Q: What does GGA-PBEsol give for trigonal Y3Sb2S in P-3m1?
A: The K_0 is 74 GPa.